{"formula": "TlBi₂GaO₆", "sg": "R3", "xc": "DFT-r2SCAN", "zz component of the Tl electric-field-gradient tensor in its principal axis system [×10²¹ V/m²]": 23.2, "EFG asymmetry (Tl)": 0.00, "zz component of the Ga electric-field-gradient tensor in its principal axis system [×10²¹ V/m²]": 3.18, "EFG asymmetry (Ga)": 0.00, "absolute value of eQV_zz/h at the gallium nucleus [MHz]": 13.1, "maximum gallium nuclear quadrupole resonance (NQR) frequency [MHz]": 6.56}
{"formula": "TlGdMnS3", "sg": "Cmcm", "xc": "r2SCAN+rVV10", "zz component of the Mn electric-field-gradient tensor in its principal axis system [×10²¹ V/m²]": -4.28, "EFG asymmetry (Mn)": 0.35, "absolute value of eQV_zz/h at the manganese nucleus [MHz]": 34.1, "maximum manganese nuclear quadrupole resonance (NQR) frequency [MHz]": 10.0}
{"formula": "Li₄InOsO₆", "sg": "C2", "xc": "DFT-r2SCAN", "zz component of the In electric-field-gradient tensor in its principal axis system [×10²¹ V/m²]": 4.00, "EFG asymmetry (In)": 0.32, "absolute value of eQV_zz/h at the indium nucleus [MHz]": 74.7, "maximum indium nuclear quadrupole resonance (NQR) frequency [MHz]": 12.3}
{"formula": "SrCaAgSi₃", "sg": "Fmmm", "xc": "DFT-r2SCAN", "zz component of the Sr electric-field-gradient tensor in its principal axis system [×10²¹ V/m²]": -0.44, "EFG asymmetry (Sr)": 0.40, "absolute value of eQV_zz/h at the strontium nucleus [MHz]": 3.28, "maximum strontium nuclear quadrupole resonance (NQR) frequency [MHz]": 0.539, "zz component of the Ca electric-field-gradient tensor in its principal axis system [×10²¹ V/m²]": -0.16, "EFG asymmetry (Ca)": 0.71}
{"formula": "C12H24CdN10O10", "sg": "P-1", "xc": "r2SCAN+rVV10", "zz component of the Cd electric-field-gradient tensor in its principal axis system [×10²¹ V/m²]": 4.86, "EFG asymmetry (Cd)": 0.71}
{"formula": "jarandolite CaB₃O₄(OH)₃", "xc": "DFT-r2SCAN", "zz component of the Ca electric-field-gradient tensor in its principal axis system [×10²¹ V/m²]": -2.60, "EFG asymmetry (Ca)": 0.95, "absolute value of eQV_zz/h at the calcium nucleus [MHz]": 2.57, "maximum calcium nuclear quadrupole resonance (NQR) frequency [MHz]": 0.497}
{"formula": "La₃NiSn₃Ge₂", "sg": "P6̄2m", "xc": "DFT-r2SCAN", "zz component of the La electric-field-gradient tensor in its principal axis system [×10²¹ V/m²]": 4.98, "EFG asymmetry (La)": 0.21, "absolute value of eQV_zz/h at the lanthanum nucleus [MHz]": 24.8, "maximum lanthanum nuclear quadrupole resonance (NQR) frequency [MHz]": 5.30, "zz component of the Ni electric-field-gradient tensor in its principal axis system [×10²¹ V/m²]": 0.79, "EFG asymmetry (Ni)": 0.00}
{"formula": "trigonal lithium potassium sulfate", "xc": "DFT-r2SCAN", "zz component of the K electric-field-gradient tensor in its principal axis system [×10²¹ V/m²]": -1.50, "EFG asymmetry (K)": 0.00, "absolute value of eQV_zz/h at the potassium nucleus [MHz]": 2.19, "maximum potassium nuclear quadrupole resonance (NQR) frequency [MHz]": 1.10, "zz component of the Li electric-field-gradient tensor in its principal axis system [×10²¹ V/m²]": 0.053, "EFG asymmetry (Li)": 0.00}